{"compound": "the gas-phase reaction InH2(tBu) → InH + isobutane", "method": "transition-state theory on CCSD(T)//ωB97M-V", "remark": "not checked against measurements; the program warned about an electronic state", "log10 of the high-pressure-limit rate constant in s⁻¹ at 200 °C": -7.1, "log10 of the high-pressure-limit rate constant in s⁻¹ at 300 °C": -3.4, "log10 of the high-pressure-limit rate constant in s⁻¹ at 400 °C": -0.8}
{"compound": "Cu(111) with adsorbed SiHCl", "method": "rev-vdW-DF2", "remark": "this method missed its lab check", "formation energy w.r.t. SiH₄(g) + HCl(g) + H₂(g) [eV]": -1.10}
{"compound": "w-Al₀.₆₆₇Y₀.₃₃₃N with a 180° domain wall on (11-20)", "system": "armchair inversion domain boundary, single random configuration of 240 sites", "method": "HSE06 on r2SCAN+rVV10 geometries", "remark": "not checked against measurements", "E_DW [mJ/m²]": 199, "average Peierls-type barrier for one-step motion of a flat domain wall [mJ/m²]": 170}
{"compound": "the aqueous equilibrium [PtCl5(OH)]²⁻ + Cl⁻ + H⁺ ⇌ [PtCl6]²⁻ + H2O", "method": "PBE0-D3(BJ)/SMD//B3LYP-D4 with 12 explicit outer waters", "remark": "not checked against measurements, and ωB97M-V/SMD's mean absolute error on binding constants is 1.8 log units", "logarithm of the equilibrium constant (log_10 K) at 25 °C": 3.4}
{"compound": "gaseous GeMe2(OMe)", "system": "name: methoxodimethylgermanium", "method": "binary-encounter-Bethe (BEB) theory on Hartree-Fock orbitals with an ωB97M-V threshold", "remark": "not checked against measurements", "total electron-impact ionization cross section at 8 eV [Å²]": 0.0914, "total electron-impact ionization cross section at 10 eV [Å²]": 0.421, "total electron-impact ionization cross section at 12 eV [Å²]": 0.793, "total electron-impact ionization cross section at 15 eV [Å²]": 1.85, "total electron-impact ionization cross section at 20 eV [Å²]": 4.77, "total electron-impact ionization cross section at 30 eV [Å²]": 9.13}
{"compound": "O2 adsorbed on hydroxylated α-Al2O3(0001), with 15.3 bridging OH per nm²", "system": "coverage 0.73 per nm², intact", "method": "r2SCAN+rVV10", "minimum nonbonded O(ads)···H(surf) distance [angstrom]": 2.63, "largest O-O bond length change, adsorbed minus free molecule [angstrom]": -0.001}
{"compound": "gas-phase dissociation InMeI2 → InI2 + CH3", "method": "CCSD(T)//ωB97X-D3(BJ)", "remark": "not checked against measurements", "bond dissociation energy D_0 [eV]": 2.52}
{"compound": "nitrogen substituting for oxygen in amorphous indium gallium zinc oxide (In:Ga:Zn = 2:3:1)", "system": "O site originally coordinated by two Ga at 1.94 and 2.06 Å and two In at 2.23 and 2.37 Å", "method": "r2SCAN", "remark": "a learned potential made the glass; not checked against measurements, and a related check on crystals missed; a single hole may be bound too weakly; one site in one model", "(+/0) charge transition level below the CBM [eV]": 0.17, "(0/−) charge transition level below the CBM [eV]": 1.05, "(+/0) charge transition level above the VBM [eV]": 1.23, "(0/−) charge transition level above the VBM [eV]": 0.34}